[rev-vdW-DF2//r²SCAN+rVV10] fluorinated (1̄11) surface of monoclinic ZrO₂ with 18.0 F atoms per nm², ligand transfer F* + SiCl4 → Cl* + SiFCl3, which hands Cl to a top Zr atom (originally bonded to 5 F and 3 O), 1.33 nm² cell (remark: not checked against measurements; includes a rearrangement after desorption; the starting site has a lower form; the surface is metastable, as it has a lower form): desorption energy (E_des) of the gas-phase product = -0.28 eV
[r²SCAN+rVV10//rev-vdW-DF2] solid Ru(C5H4F)2 (C5H4F has SMILES Fc1cc[cH-]c1), molecular crystal, space group P21/c, 4 formula units per primitive cell, hypothetical packing copied from the Fe analogue (remark: the same calculation in rev-vdW-DF2 missed its lab check on differences between like compounds): electronic sublimation energy (no vibrational corrections) = 108.6 kJ mol⁻¹, enthalpy of sublimation at 298 K = 102.7 kJ mol⁻¹
[HSE06] self-trapped holes (a peroxide at charge +2) in amorphous Ga-Zn oxide (Ga:Zn = 2:1), on atoms within a few Å of an O site at the top of the valence band, originally bonded to Ga at 1.82 Å, Zn at 1.90 Å, Zn at 1.94 Å, Fermi level at the conduction band minimum, against the perfect film (remark: a learned potential made the glass; not checked against measurements, and a related check on crystals missed; a single hole may be bound too weakly; one site in one model; a lower form of another sort isn't counted): formation energy in charge state +1 = 2.93 eV
[PBE0-D3(BJ) on r²SCAN+rVV10 geometries] silicon (amorphous, hydrogenated, 10 at.% H, cell formula H₁₂Si₁₀₈), reaction Si-H + H2O → Si-OH + H2 of one molecule with one Si-H bond, at one 1.49 Å bond picked as typical, with the attacked Si bonded to H at 1.49, H at 1.49, Si at 2.30 and Si at 2.30 Å, and the leaving H to 1 Si (remark: not checked against measurements; a learned potential made the glass; some cells of the glass have a lower form): encounter complex energy relative to the infinitely separated molecule and glass = 0.39 eV